compound	symmetry	case	method	result
Ir₂Si	Pnma	platinum substitutional on iridium (site 1 of 2), sublattice concentration 1/16	r²SCAN	lattice constant a 5.313 Å; lattice constant b 3.988 Å; lattice constant c 7.650 Å; mean distance from the doped site to its 13 nearest neighbours 2.769 Å; change in volume per atom 0.451 %
LuLa₃BeS₇	P6₃	phosphorus substitutional on sulfur (site 1 of 3), sublattice concentration 1/14	r²SCAN	lattice constant a 10.27 Å; lattice constant c 6.269 Å; mean distance from the doped site to its nearest neighbour 2.159 Å; change in volume per atom 0.784 %
InSiTe₃	P3̄1m	gallium substitutional on tellurium, sublattice concentration 1/18	r2SCAN+rVV10	lattice constant a 7.149 Å; lattice constant c 7.092 Å; mean distance from the doped site to its nearest neighbour 2.430 Å; change in volume per atom -0.443 %
CuCo₇	R3̄m	gallium substitutional on cobalt (site 4 of 4), doped with 3.57% gallium	r²SCAN	lattice constant a 2.487 Å; lattice constant c 49.20 Å; mean distance from the doped site to its 12 nearest neighbours 2.521 Å; change in volume per atom 0.766 %
Fe2Sb3	R-3c	-	GGA-PBEsol	lattice constant a 6.365 Å; lattice constant c 16.03 Å; density 8.449 g/cm³; mean distance to the nearest neighbour 2.500 Å; shortest distance between two atoms 2.500 Å
PtCa₂Ge₂	C2/m	-	r²SCAN	lattice constant a 10.68 Å; lattice constant b 4.373 Å; lattice constant c 10.53 Å
WNaKO₂F₄	P4/nmm	nitrogen substitutional on oxygen (site 1 of 2), doped with 25% nitrogen	HSE	lattice constant a 5.983 Å; lattice constant c 8.537 Å; mean distance from the doped site to its nearest neighbour 1.725 Å; change in volume per atom 0.570 %
Nb6Zn7	R-3m	Ga substituting for Zn (6-fold site), 1 in 28	r²SCAN	lattice constant a 5.047 Å; lattice constant c 27.31 Å; mean distance from the doped site to its 6 nearest neighbours 2.563 Å; change in volume per atom 0.064 %
Mo₃TiSe₄Te₄	P3m1	sulfur substitutional on selenium (site 2 of 4), sublattice concentration 1/12	r2SCAN+rVV10	lattice constant a 3.463 Å; lattice constant c 26.94 Å; mean distance from the doped site to its 3 nearest neighbours 2.427 Å; change in volume per atom -0.490 %
AlRhIrMg	F4̄3m	-	r²SCAN	lattice constant a 6.051 Å
WMoS2Te2	P21/m	-	r2SCAN+D3(BJ)	lattice constant a 6.014 Å; lattice constant b 3.251 Å; lattice constant c 14.41 Å
stannite HgCu₂SiTe₄	I4̄2m	palladium substitutional on copper, doped with 25% palladium	r²SCAN	lattice constant a 6.136 Å; lattice constant c 12.02 Å; mean distance from the doped site to its 4 nearest neighbours 2.621 Å; change in volume per atom 0.934 %